DFT results

Calculations on AlMe3 adsorbed on Mo(110), with half a layer of O in threefold hollows (2×1) (0.89 intact molecules per nm²) with rev-vdW-DF2 (remark: not checked against measurements; counts from the monomer, though the vapour can be largely dimers; at best metastable, as a reacted form is lower in r2SCAN+rVV10) yield an adsorption energy, defined as E(adsorbate/surface) − E(surface) − E(free adsorbate) of -1.26 eV. With r²SCAN, we obtain for tetragonal Hf0.5Zr0.5O2 in P42/nmc with Gd at 6.25% and Ga at 6.25% of the cation sites and O vacancies at 3.12% of the O sites for charge neutrality (zero stress, one Hf14Zr14Gd2Ga2O62 special quasirandom structure (SQS)) (remark: not checked against measurements; 4f levels left out) a computed electronic band gap (counting any defect levels) of 4.5 eV. Calculations on an isolated system of one neutral copper atom and one neutral platinum atom (zero of energy at infinitely separated atoms, lowest electronic state obtained) with scalar-relativistic Hartree-Fock (remark: not checked against measurements; lacks spin-orbit coupling, which matters here) yield an energy relative to the separated atoms at R = 1.6 Å of 10.90 eV, an energy relative to the separated atoms at R = 1.8 Å of 3.978 eV, an energy relative to the separated atoms at R = 2 Å of 1.053 eV and an energy relative to the separated atoms at R = 2.2 Å of -0.242 eV. Calculations on an O atom (of a hydroxyl; neighbours Ga at 1.89 Å (which has 5 O), In at 2.08 Å (5 O); H at 1.013 Å; 1.01 Å from the defect) at interstitial H (charge +1; as a hydroxyl; nearest metals Ga at 2.5 Å, In at 2.6 Å, In at 2.7 Å, In at 2.9 Å and Ga at 2.9 Å) in am-InGaZnO4 with HSE06 on r2SCAN geometries (remark: such values missed their lab check; a learned potential made the glass; includes a lasting rearrangement of the glass; the sign means little, as η is near 1) yield a ¹⁷O QCC (C_Q) of 3.80 MHz and a η (EFG) of 0.94.